Calculated properties

Within r2SCAN+rVV10, monoclinic Ba6As2NSe (#14) is found to have a net magnetic moment μ of 0.10 Bohr magnetons per atom.
K2HgZn3F12 (C2/m) was studied in r²SCAN, where its net magnetic moment μ equals 0.10 Bohr magnetons per atom.
Within r²SCAN, monoclinic Ti5TaNb2 (#8) is found to have a net magnetic moment μ of 0.00 Bohr magnetons per atom.
orthorhombic LiGd2AsS2 (#71) was studied in r²SCAN, where its net magnetic moment μ equals 0.00 Bohr magnetons per atom.
Within r²SCAN, orthorhombic Sr2CaNpN4 (#42) is found to have a net magnetic moment μ of 0.00 Bohr magnetons per atom.
Within r²SCAN, BaNi4Au8 (I4/mmm) is found to have a net magnetic moment μ of 0.00 Bohr magnetons per atom.
CuMg(SeO3)2 (C2/m) was studied in r2SCAN+U, where its net magnetic moment μ equals 0.00 Bohr magnetons per atom.
Within r2SCAN+rVV10, monoclinic RbCrP2Se2S5 (#5) is found to have a net magnetic moment μ of 0.00 Bohr magnetons per atom.
Na2TlCeSe4 (P2/m) was studied in r2SCAN+rVV10, where its net magnetic moment μ equals 0.09 Bohr magnetons per atom.
Within r²SCAN, orthorhombic La3InSi (#42) is found to have a net magnetic moment μ of 0.16 Bohr magnetons per atom.
monoclinic Ca3CoC4 (#12) was studied in r²SCAN, where its net magnetic moment μ equals 0.00 Bohr magnetons per atom.
Within r²SCAN, UNiSn (F-43m) is found to have a net magnetic moment μ of 0.00 Bohr magnetons per atom.
Mn2(CO3)3 (P1) was studied in r2SCAN+U, where its net magnetic moment μ equals 0.00 Bohr magnetons per atom.
Within r²SCAN, hexagonal UNiZn (#189) is found to have a net magnetic moment μ of 0.00 Bohr magnetons per atom.
monoclinic K3Np(PO4)2 (#11) was studied in r²SCAN, where its net magnetic moment μ equals 0.29 Bohr magnetons per atom.
rhombohedral Y6SbO12 (#148) was studied in r²SCAN, where its net magnetic moment μ equals 0.05 Bohr magnetons per atom.